{"formula": "gaseous AlMe(NHMe)", "case": "name: methyl(methylamido)aluminium", "xc": "G0W0@ωB97X-D3(BJ)//ωB97X-D3(BJ)", "remark": "not checked against measurements", "binding energy of occupied level 7 (counted from the highest, with levels of like energy grouped) [eV]": 14.4, "binding energy of occupied level 8 (counted from the highest, with levels of like energy grouped) [eV]": 14.7, "binding energy of occupied level 9 (counted from the highest, with levels of like energy grouped) [eV]": 14.8, "binding energy of occupied level 10 (counted from the highest, with levels of like energy grouped) [eV]": 16.2, "binding energy of occupied level 11 (counted from the highest, with levels of like energy grouped) [eV]": 21.5, "binding energy of occupied level 12 (counted from the highest, with levels of like energy grouped) [eV]": 21.9}
{"formula": "gaseous NbF4(OtBu)", "case": "name: (tert-butoxo)tetrafluoroniobium", "xc": "G0W0@ωB97X-D3(BJ)//ωB97X-D3(BJ)", "remark": "not checked against measurements", "binding energy of occupied level 7 (counted from the highest, with levels of like energy grouped) [eV]": 14.5, "binding energy of occupied level 8 (counted from the highest, with levels of like energy grouped) [eV]": 14.6, "binding energy of occupied level 9 (counted from the highest, with levels of like energy grouped) [eV]": 14.9, "binding energy of occupied level 10 (counted from the highest, with levels of like energy grouped) [eV]": 15.0, "binding energy of occupied level 11 (counted from the highest, with levels of like energy grouped) [eV]": 15.0, "binding energy of occupied level 12 (counted from the highest, with levels of like energy grouped) [eV]": 15.3}
{"formula": "gaseous AsH(CF3)", "case": "name: hydrido(trifluoromethyl)arsenic", "xc": "G0W0@ωB97X-D3(BJ)//ωB97X-D3(BJ)", "remark": "not checked against measurements", "binding energy of occupied level 7 (counted from the highest, with levels of like energy grouped) [eV]": 16.9, "binding energy of occupied level 8 (counted from the highest, with levels of like energy grouped) [eV]": 18.1, "binding energy of occupied level 9 (counted from the highest, with levels of like energy grouped) [eV]": 20.1, "binding energy of occupied level 10 (counted from the highest, with levels of like energy grouped) [eV]": 21.1, "binding energy of occupied level 11 (counted from the highest, with levels of like energy grouped) [eV]": 21.6, "binding energy of occupied level 12 (counted from the highest, with levels of like energy grouped) [eV]": 23.6}
{"formula": "gaseous IrO2Cl", "case": "name: chlorodioxoiridium", "xc": "G0W0@ωB97X-D3(BJ)//ωB97X-D3(BJ)", "remark": "not checked against measurements", "binding energy of occupied level 7 (counted from the highest, with levels of like energy grouped) [eV]": 14.5, "binding energy of occupied level 8 (counted from the highest, with levels of like energy grouped) [eV]": 15.3, "binding energy of occupied level 9 (counted from the highest, with levels of like energy grouped) [eV]": 16.1, "binding energy of occupied level 10 (counted from the highest, with levels of like energy grouped) [eV]": 16.9, "binding energy of occupied level 11 (counted from the highest, with levels of like energy grouped) [eV]": 17.2, "binding energy of occupied level 12 (counted from the highest, with levels of like energy grouped) [eV]": 25.7}